optB88-vdW predicts that AlAg (Pm) has a density of states within about 0.4 eV of the Fermi energy of 0.307 states/eV per atom. DFT-LDA gives a neutral Ge vacancy (site 3 of 6) in SnGe3Si3 (Imm2) (28-atom cell, from the pure elements) an E_f of 2.96 eV. r²SCAN+D3(BJ) gives VW2MoS8 (Pmm2) an E_form of -1.02 eV/atom. PBEsol+D3(BJ) gives the (110) surface of zinc-blende ZnSe (F-43m) (12.0 Å film) a surface energy of 0.74 J m⁻². As measured, it has a surface energy of 0.6 J/m² ((110) face, fracture energy, fracture experiments). PBE+D3(BJ) gives a tellurium substitutional on selenium in MoTaS2Se2 (P-6m2) (1/8 substitution) a substitution energy of 0.63 eV. DFT (PBEsol) gives Cs2BrI (P4/mmm) a cell volume per atom of 41.7 A^3/atom. BLYP predicts that an IrWO4(100) slab (Cmmm) (9.9 Å thick film) has an E_vac − EF of 5.20 eV. DFT (PBEsol) predicts that HgK4P2 (R-3m) (biaxially strained by +0.8% in the (0001) plane) has a computed largest Eg near the Fermi energy of 0.964 eV and a computed ε(lowest unoccupied) − ε(highest occupied) of 0.964 eV. DFT (PBEsol) gives FeAgAs (P4/nmm) (remark: doubtful) a density of states within about 0.2 eV of the Fermi energy of 0.458 states/eV per atom. PBE+U gives Rb3AgCr2O8 (P-3m1) (remark: doubtful) an electron effective mass of 5.63 mₑ. DFT-LDA gives a 2D sheet of SnSb2Se2Te2 (R3m) (1 ML) a computed band gap Eg of 0.17 eV. HSE06@PBE predicts that an ordered Mg0.5Zn0.5Te(110) slab (Pmc21) (3.9 Å thick film) has a valence band maximum below the vacuum level of 6.13 eV. HSEsol predicts that a 2D sheet of Mo2WS3Se3 (Cm) (2-layer stack) (remark: doubtful) has a conduction band minimum below the vacuum level of 3.41 eV. r2SCAN meta-GGA gives neutral interstitial aluminum in AlIn2As3 (I-4m2) (simulation box of 30 atoms) a displacement d_max of the most displaced host atom of 0.228 Å. DFT (PBE) gives ZnTlY3As2P2 (Cmm2) (remark: doubtful) a harmonic mean of the directional hole effective masses of 0.823 mₑ. PBE+U gives a nitrogen substitutional on oxygen in rutile titanium(IV) oxide (1/16 substitution) a net magnetic moment of the simulation cell (spin only) of 1 μB and a maximum site-projected spin moment of 0.642 μB.